crystal  space group  functional  result
Sr$_{2}$PtZn  Amm2  DFT-r2SCAN  nearest neighbours (Pt–Zn) 2.56 Å; nearest neighbours (Sr–Zn) 3.17 Å; nearest neighbours (Sr–Pt) 3.21 Å
Mn$_{3}$CoRh$_{12}$  P4/mmm  DFT-r2SCAN  states at the Fermi level per eV per atom of its element (Mn 3d) 0.52; states at the Fermi level per eV per atom of its element (Co 3d) 0.93; states at the Fermi level per eV per atom of its element (Rh 4d) 1.01